Computed values

| compound | case | theory | remark | result |
|---|---|---|---|---|
| OH-terminated bixbyite In2O3(111) with a bridging OH density of 3.4 nm⁻² | N atom (in C8H24N4Ta; bonded to 2 C and Ta, and to In of the surface) of the adsorbed product of the step O-H* + Ta(NMe2)5 → O-Ta(NMe2)4* + HNMe2, surface coverage 0.56 nm⁻² | r2SCAN+rVV10 | the product may have lower forms | shortest N-C bond distance 1.46 Å; longest N–C bond 1.47 Å; d_N-Ta 2.30 Å; r(N_ads–In_surf) 2.36 Å; height above the topmost non-hydrogen atom of the adsorbate-free surface 0.8 Å |
| bare cubic TaN(100), distorted | N atom (in C6H18N3Sn; bonded to 2 C and Sn) of reacted Sn(NMe2)4 (split into C6H18N3Sn (on Ta) and C2H6N (on Ta)), coverage 0.65 per nm² | r2SCAN+rVV10 | the thin slab distorts; the surface is metastable, as it has a lower form; other products may be lower | shortest N-C bond distance 1.44 Å; longest N–C bond 1.45 Å; d_N-Sn 2.05 Å; height above the topmost non-hydrogen atom of the adsorbate-free surface 4.0 Å |
| bare InP(110) surface | N atom (bonded to 2 C and Hf, and to In of the surface) of intact adsorbed HfCp(NMe2)3, surface coverage 0.68 nm⁻² | r2SCAN+rVV10 | - | shortest N-C bond distance 1.47 Å; longest N–C bond 1.48 Å; d_N-Hf 2.22 Å; r(N_ads–In_surf) 2.30 Å; height above the topmost non-hydrogen atom of the adsorbate-free surface 1.8 Å |